First-principles data

## CrMoO6 (space group P4/mbm)
r2SCAN+rVV10 results
remark: doubtful: it includes the strain energy of another functional's geometry
ΔHf: -1.62 eV/atom

## Ta2MoGa (space group Fm-3m)
PBE results
ΔHf: 0.01 eV/atom

## LaPb2TaO6 (space group R-3)
SevenNet-l3i5+D3(BJ) (machine-learned potential) results
ΔHf: -2.37 eV/atom

## ordered CdSe0.2Te0.8 (space group I4/mmm)
r²SCAN results
remark: doubtful: it includes the strain energy of another functional's geometry
ΔHf: -0.42 eV/atom

## ZnSiO3 (zinc metasilicate) (space group Imm2), input geometry with Cm symmetry
r2SCAN+rVV10 results
remark: doubtful: it includes the strain energy of another functional's geometry
ΔHf: -2.39 eV/atom
experiment: ZnSiO3 (phase not stated): formation enthalpy = -1260 kJ/mol (298 K)

## Bi2InGaO6 (space group P-3m1)
LDA results
ΔHf: -1.36 eV/atom

## RbNiP3O9 (space group P-6c2)
PBE+U results
ΔHf: -2.51 eV/atom

## FeMgO2 (space group C2/m)
PBE results
remark: not the ground state; doubtful: it includes the strain energy of another functional's geometry
ΔHf: -1.72 eV/atom

## NbAg (space group Cmmm)
optB88-vdW results
ΔHf: 0.26 eV/atom

## AuBiP2O7 (space group C2)
PBEsol results
ΔHf: -1.68 eV/atom

## ScLiF4 (space group R-3m)
PW91 results
remark: doubtful: it includes the strain energy of another functional's geometry
ΔHf: -3.54 eV/atom

## Al6PAs5 (space group Cm)
PET-MAD-S 1.6 (machine-learned potential) results
ΔHf: -0.63 eV/atom

## LaBiAl2O6 (space group I-42m)
MACE-MPA-0 (machine-learned potential) results
ΔHf: -2.83 eV/atom

## RuCoSi2 (space group P4/mmm)
r²SCAN results
remark: doubtful: it includes the strain energy of another functional's geometry
ΔHf: -0.43 eV/atom

## TiNbCr2C2 (space group P4mm)
SevenNet-0 (machine-learned potential) results
ΔHf: -0.49 eV/atom

## Th2PO2I (space group P4mm)
PBEsol results
ΔHf: -2.59 eV/atom

## CaPdCoP2 (space group I-4m2)
PET-OMat-S (machine-learned potential) results
ΔHf: -0.78 eV/atom

## TlCo6InO8 (space group I4/m)
PBE+U results
ΔHf: -1.16 eV/atom

## Pt4AgPdSn2 (space group R3m)
PBEsol results
ΔHf: -0.24 eV/atom

## TaRuP2 (space group Pmm2)
r2SCAN+rVV10 results
ΔHf: -0.66 eV/atom

## Sn6S3Se2Te (space group P4/mmm)
PBE results
ΔHf: -0.35 eV/atom

## BaMgGe (space group F-43m)
vdW-DF-cx results
ΔHf: -0.44 eV/atom

## Ba2InVO6 (space group P4/mmm)
AM05 results
remark: doubtful: it includes the strain energy of another functional's geometry
ΔHf: -2.33 eV/atom

## Hf2TaNiSi4 (space group Pm)
PBEsol results
remark: doubtful: it includes the strain energy of another functional's geometry
ΔHf: -0.57 eV/atom

## Tl2FBr (space group P4/mmm)
PBEsol results
ΔHf: -1.11 eV/atom

## In4Se3S (space group P-6m2)
LDA results
ΔHf: -0.54 eV/atom

## ScAlO3 (scandium orthoaluminate) (space group R-3c)
LDA results
ΔHf: -3.58 eV/atom

## pyrochlore Y2Mn2O7
LDA results
remark: doubtful: it includes the strain energy of another functional's geometry
ΔHf: -3.00 eV/atom

## ScCo6AsP3 (space group P-6m2)
MACE-MPA-0 (machine-learned potential) results
ΔHf: -0.68 eV/atom

## ordered CuIn0.5Al0.5O2 (space group P-3m1)
PBE+D3 results
remark: doubtful: it includes the strain energy of another functional's geometry
ΔHf: -1.50 eV/atom

## NaCsSe (space group P4/nmm)
revPBE results
ΔHf: -0.94 eV/atom

## ordered PbS0.5Se0.5 (space group P4/nmm)
MACE-MPA-0 (machine-learned potential) results
remark: doubtful: it includes the strain energy of another functional's geometry
ΔHf: -0.55 eV/atom